Formula & Theory & Remark & Result \\
\hline
Σ3 (331)_1/(5 5 11)_2 ATGB (rotation axis [1-10]) in diamond-cubic Si & r2SCAN & - & radius of the largest interstitial hole, to the nearest nucleus 2.60 Å \\
C11b WSi2 (1 0 11)[010] symmetric tilt grain boundary & r2SCAN & - & radius of the largest interstitial hole, to the nearest nucleus 2.12 Å \\
the Σ5 (001) twist grain boundary in fcc Rh & r2SCAN & - & radius of the largest interstitial hole, to the nearest nucleus 2.00 Å \\
[110] asymmetric tilt GB, 34.3°, (-6 6 5)/(1 -1 -3), in fcc Cu & r2SCAN & may depend on the cell's size & radius of the largest empty sphere, measured to the nearest nucleus 1.94 Å \\
the Σ5 (210)[001] symmetric tilt grain boundary in CsCl-type IrAl & r2SCAN & - & radius of the largest interstitial hole, to the nearest nucleus 2.13 Å \\
the Σ3 (771)/(113)[1-10] asymmetric tilt grain boundary in diamond-cubic C & r2SCAN & a lower structure may exist; may depend on the cell's size & radius of the largest interstitial hole, to the nearest nucleus 1.89 Å \\
asymmetric 52.2° grain boundary (3 -4 0)/(2 -11 10) (Σ75) in fluorite CoSi2 & r2SCAN & - & radius of the largest empty sphere, measured to the nearest nucleus 2.35 Å \\
Σ3 (112)[1-10] symmetric tilt grain boundary in rock-salt HfN & r2SCAN & - & radius of the largest interstitial hole, to the nearest nucleus 2.15 Å \\
Σ13 (431)[-111] symmetric tilt grain boundary in rock-salt TiN & r2SCAN & - & radius of the largest interstitial hole, to the nearest nucleus 2.04 Å \\
(31-43) twin in hcp Zr & r2SCAN & r2SCAN puts another bulk phase lower; may depend on the cell's size; the boundary is a wide layer & radius of the largest interstitial hole, to the nearest nucleus 2.25 Å \\
(21-34) twin interface in WC with the WC-type structure & r2SCAN & - & radius of the largest interstitial hole, to the nearest nucleus 1.96 Å \\
Σ3 (112)[1-10] symmetric tilt grain boundary in fluorite NiSi2 & r2SCAN & - & radius of the largest interstitial hole, to the nearest nucleus 2.33 Å \\
C11b MoSi2 (305)[010] symmetric tilt grain boundary & r2SCAN & a lower structure may exist & radius of the largest interstitial hole, to the nearest nucleus 2.14 Å \\
the asymmetric 45° grain boundary (11 -2 -9 -8)/(-3 10 -7 -12) in hcp Ru & r2SCAN & - & radius of the largest empty sphere, measured to the nearest nucleus 2.21 Å \\
Σ77 (645)[11-2] symmetric tilt grain boundary in CsCl-type RuAl & r2SCAN & - & radius of the largest interstitial hole, to the nearest nucleus 2.10 Å \\
Σ9 (110) twist grain boundary in bcc W & r2SCAN & - & radius of the largest interstitial hole, to the nearest nucleus 2.04 Å \\